First-principles data

1. C14H14CuN4O8 (P-1): r2SCAN+rVV10 copper 3d occupation number per atom 9.3, occupied Cu 3d band centre relative to the VBM -2.17 eV, carbon 2p occupation number per atom 2.5, occupied C 2p band centre relative to the VBM -6.14 eV, oxygen 2p occupation number per atom 4.7, occupied O 2p band centre relative to the VBM -3.73 eV
2. CrIr (Pnma): r2SCAN chromium 3d occupation number per atom 5.0, occupied Cr 3d band centre relative to EF -2.39 eV, iridium 5d occupation number per atom 7.9, occupied Ir 5d band centre relative to EF -3.70 eV
3. CaLaPd2In4 (Amm2): r2SCAN indium 5s occupation number per atom 1.1, occupied In 5s band centre relative to EF -5.85 eV, indium 5p occupation number per atom 2.2, occupied In 5p band centre relative to EF -2.67 eV
4. CuGaAl4 (I41/amd): r2SCAN aluminum 3p occupation number per atom 2.0, occupied Al 3p band centre relative to EF -4.13 eV
5. ZnMo2O7 (P21): r2SCAN zinc 3d occupation number per atom 9.9, occupied Zn 3d band centre relative to the VBM -3.90 eV, molybdenum 4d occupation number per atom 3.4, occupied Mo 4d band centre relative to the VBM -3.85 eV, oxygen 2p occupation number per atom 4.8, occupied O 2p band centre relative to the VBM -2.25 eV
6. Sc3Pt3Zn2 (P63/mcm): r2SCAN scandium 3d occupation number per atom 1.8, occupied Sc 3d band centre relative to EF -2.49 eV, platinum 5d occupation number per atom 9.1, occupied Pt 5d band centre relative to EF -3.68 eV, zinc 3d occupation number per atom 10, occupied Zn 3d band centre relative to EF -7.39 eV
7. Na2MnNpSe4 (P2/m): r2SCAN manganese 3d occupation number per atom 5.3, occupied Mn 3d band centre relative to the VBM -2.89 eV, neptunium 6d occupation number per atom 2.3, neptunium 5f occupation number per atom 4.0, occupied Np 5f band centre relative to the VBM -1.20 eV, selenium 4p occupation number per atom 4.8
8. Mo4AlGeC2 (P-6m2): r2SCAN molybdenum 4d occupation number per atom 5.2, occupied Mo 4d band centre relative to EF -3.62 eV, aluminum 3p occupation number per atom 2.1, occupied Al 3p band centre relative to EF -3.65 eV, germanium 4s occupation number per atom 1.4, occupied Ge 4s band centre relative to EF -9.34 eV
9. Y2AgSn3 (Fmmm): r2SCAN tin 5p occupation number per atom 2.9, occupied Sn 5p band centre relative to EF -3.16 eV
10. Eu3FeO6 (Cmc21): r2SCAN+U oxygen 2p occupation number per atom 4.9, occupied O 2p band centre relative to the VBM -2.48 eV
11. BaLaBiCuO5 (P4mm): r2SCAN+U barium 5p occupation number per atom 5.9, occupied Ba 5p band centre relative to the VBM -11.86 eV, lanthanum 5d occupation number per atom 1.1, occupied La 5d band centre relative to the VBM -3.51 eV, lanthanum 4f occupation number per atom 0.2, occupied La 4f band centre relative to the VBM -2.36 eV
12. Sr2InNbO6 (Fm-3m): r2SCAN oxygen 2p occupation number per atom 5.1, occupied O 2p band centre relative to the VBM -1.89 eV
13. CsPt(SO4)2 (P-1): r2SCAN cesium 5p occupation number per atom 6.0, occupied Cs 5p band centre relative to the VBM -5.76 eV, platinum 5d occupation number per atom 8.0, occupied Pt 5d band centre relative to the VBM -2.00 eV, sulfur 3p occupation number per atom 1.3, occupied S 3p band centre relative to the VBM -6.59 eV
14. Na3Mg2CoO6 (C2/m): r2SCAN+U cobalt 3d occupation number per atom 6.7, occupied Co 3d band centre relative to the VBM -4.50 eV, oxygen 2p occupation number per atom 5.2, occupied O 2p band centre relative to the VBM -1.70 eV
15. Sn4OSe3 (Pmn21): r2SCAN+rVV10 tin 5s occupation number per atom 1.7, occupied Sn 5s band centre relative to the VBM -6.05 eV, tin 5p occupation number per atom 1.5, occupied Sn 5p band centre relative to the VBM -3.36 eV, oxygen 2p occupation number per atom 5.0, occupied O 2p band centre relative to the VBM -4.49 eV
16. BaPtAuBiSb (P21/m): r2SCAN+rVV10 antimony 5p occupation number per atom 3.9, occupied Sb 5p band centre relative to EF -3.25 eV
17. NbPd2Pt3 (P21/m): r2SCAN niobium 4d occupation number per atom 4.0, occupied Nb 4d band centre relative to EF -3.57 eV, palladium 4d occupation number per atom 9.2, occupied Pd 4d band centre relative to EF -3.26 eV, platinum 5d occupation number per atom 8.9, occupied Pt 5d band centre relative to EF -3.60 eV
18. Ti5Fe6Al (Immm): r2SCAN titanium 3d occupation number per atom 2.9, occupied Ti 3d band centre relative to EF -1.98 eV, iron 3d occupation number per atom 7.0, occupied Fe 3d band centre relative to EF -1.50 eV, aluminum 3p occupation number per atom 2.5, occupied Al 3p band centre relative to EF -3.15 eV
19. ordered Sr0.5Ca0.5Al2 (F-43m): r2SCAN aluminum 3p occupation number per atom 2.5, occupied Al 3p band centre relative to EF -2.61 eV
20. BaAg2Bi2 (I4/mmm): r2SCAN+rVV10 barium 5p occupation number per atom 6.0, occupied Ba 5p band centre relative to EF -14.33 eV, silver 4d occupation number per atom 9.9, occupied Ag 4d band centre relative to EF -5.01 eV, bismuth 6s occupation number per atom 1.8, occupied Bi 6s band centre relative to EF -11.29 eV
21. C11H23N3OS2 (P-1): r2SCAN+rVV10 nitrogen 2p occupation number per atom 3.0, occupied N 2p band centre relative to the VBM -5.71 eV, sulfur 3p occupation number per atom 4.5, occupied S 3p band centre relative to the VBM -1.58 eV
22. Ba4AgI2Br (P2/m): r2SCAN+rVV10 silver 4d occupation number per atom 9.9, occupied Ag 4d band centre relative to EF -4.97 eV, barium 5p occupation number per atom 6.0, occupied Ba 5p band centre relative to EF -14.88 eV, iodine 5p occupation number per atom 5.7, occupied I 5p band centre relative to EF -5.39 eV
23. In2GaSn2 (C2/m): r2SCAN gallium 4p occupation number per atom 1.9, occupied Ga 4p band centre relative to EF -4.06 eV, tin 5s occupation number per atom 1.6, occupied Sn 5s band centre relative to EF -6.44 eV, tin 5p occupation number per atom 2.3, occupied Sn 5p band centre relative to EF -3.23 eV
24. Hf3Fe (Immm): r2SCAN hafnium 5d occupation number per atom 3.1, occupied Hf 5d band centre relative to EF -2.04 eV, iron 3d occupation number per atom 6.9, occupied Fe 3d band centre relative to EF -1.86 eV